Simulation summary

trigonal ScGeSb3Te7 (No. 156), Br atom occupying a Te lattice site (Br_Te) (site 6 of 7), 1 in 28 by r2SCAN+rVV10 => lattice constant a 4.243 Å, lattice constant c 24.01 Å, mean distance from the doped site to its 6 nearest neighbours 3.196 Å, change in volume per atom -0.001 %
orthorhombic NiPd5Si3 (nickel palladium silicide) (No. 38) by HSEsol (remark: doubtful: the cell and its end members may not have kept one structure) => energy of mixing from Pd2Si and Ni2Si in the P-62m structure 50.77 meV/atom
Hf4RhPd (Cmmm), (100) surface, 4.6 Å film by PBEsol => work function 4.01 eV
cubic intermetallic PtAg3 (No. 221), Ca atom occupying an Ag lattice site (Ca_Ag), 1 in 24 by PBEsol => substitution energy -1.57 eV